{"compound": "trigonal Hf2Se3Te3Ti", "space_group": "P3m1, trigonal", "system": "pressure: 1 GPa", "method": "N12-SX", "theoretical electronic band gap [eV]": 0.00}
{"compound": "rhombohedral Mg2Mn2S3Se", "space_group": "R3m, rhombohedral", "method": "HSE06", "remark": "not the ground state", "theoretical electronic band gap [eV]": 2.20}
{"compound": "trigonal BaCa2P2", "space_group": "P-3m1, trigonal", "method": "PBEsol", "theoretical electronic band gap [eV]": 1.39}
{"compound": "orthorhombic S3Se3Y4", "space_group": "Pmc2_1, orthorhombic", "method": "HISS", "theoretical electronic band gap [eV]": 1.78}
{"compound": "pyrite-type titania", "method": "PBEsol", "theoretical electronic band gap [eV]": 1.45, "measured": "TiO2 (anatase, I41/amd): band gap 3.15 eV"}
{"compound": "rhombohedral Br3Cu", "space_group": "R-3m, rhombohedral", "system": "keeping the AgBr3 lattice", "method": "LDA", "theoretical electronic band gap [eV]": 0.00}
{"compound": "monoclinic PtTa5", "space_group": "C2/m, monoclinic", "system": "-0.75% equibiaxial strain in (100)", "method": "HSE06", "theoretical electronic band gap [eV]": 0.00}
{"compound": "trigonal AlIn2Sb3", "space_group": "P3m1, trigonal", "system": "keeping the In2GaSb3 lattice", "method": "HSE06", "theoretical electronic band gap [eV]": 0.82}